Simulation summary

AgKPRb in P2$_{1}$/m, Rb$_{\mathrm{Ag}}$[0] center, 32-atom cell, from the pure elements
functional: DFT-PBEsol
defect formation energy: 1.8 eV

InMg$_{2}$Ni$_{3}$ in P6$_{3}$/mmc, V$_{\mathrm{Ni}}$[0] center, 36-atom cell, from the pure elements
functional: DFT-r2SCAN
defect formation energy: 1.1 eV

PtSe$_{6}$TiV in Cm, 2D sheet, 1 layer
functional: r2SCAN+D3(BJ)
largest spin moment on one atom: 1.357 μB

NbPt3 in P21/m
functional: PBEsol+DMFT
largest lasting moment of a d shell in the paramagnet: 0.071 μB
largest instantaneous moment of a d shell: 1.711 μB